DFT results

## Rb2K2AgAuP2 [#6], (010) biaxial strain, ε∥ = +1.5%, ε⊥ = 0
M06 results
calculated minimum direct energy gap: 2.467 eV

## Zn2TeSe [#115]
PBEsol results
calculated minimum direct energy gap: 1.008 eV
measured: ZnSe0.5Te0.5 (alloy, F-43m): band gap 2.3 eV

## ZnTa2O6 [C2]
HSE06 results
calculated minimum direct energy gap: 5.685 eV
measured: ZnTa2O6 (Pbcn): band gap 4.36 eV

## CdB2O4 [I4/m], -2.4% uniaxial strain along [001]
r²SCAN results
calculated minimum direct energy gap: 4.052 eV

## CaSnS3 (calcium tin sulfide) [#63], in the unit cell of SrSnS3
HSE12+SOC results
calculated minimum direct energy gap: 1.575 eV
measured: CaSnS3 (orthorhombic, Pnma): band gap 1.72 eV (film)

## SrPbIn2Al2Te8 [P422]
r²SCAN results
calculated minimum direct energy gap: 1.353 eV

## KIrSe2 (potassium iridium selenide) [#166]
evGW@r2SCAN results
calculated minimum direct energy gap: 2.087 eV

## C9H5N [P-1]
SCC-DFTB+LJ (tight binding) results
calculated minimum direct energy gap: 3.726 eV

## Mg3ZnO4 (magnesium zinc oxide) [#47], -1% isotropic strain within the (100) plane
LDA results
calculated minimum direct energy gap: 3.891 eV

## TlPbBr3 (thallium lead bromide) [#167]
N12-SX results
calculated minimum direct energy gap: 3.140 eV

## BiAs2InSe2Te4 [#6], -1.5% isotropic strain within the (001) plane
r2SCAN+rVV10 results
calculated minimum direct energy gap: 0.216 eV

## Ba2TiOS3 [#71], in the unit cell of Ba2HfOS3
HSE06 results
calculated minimum direct energy gap: 1.794 eV

## Cs2Sc2As2O [#139]
HSE06 results
calculated minimum direct energy gap: 0.956 eV

## Hf3SSe3Te2 [Cm], +1.6% biaxial strain in the (100) plane, other dimensions held
HSE06+D3(BJ) results
calculated minimum direct energy gap: 0.923 eV

## GeFBr [#12]
optB88-vdW results
calculated minimum direct energy gap: 2.786 eV

## TiPt2S2Se4 [Cm], +3% shear strain between [100] and [010]
HSE06+D3 results
calculated minimum direct energy gap: 1.210 eV
total energy per atom referenced to zero strain: 2.637 meV per atom
stress in shear: 1.358 GPa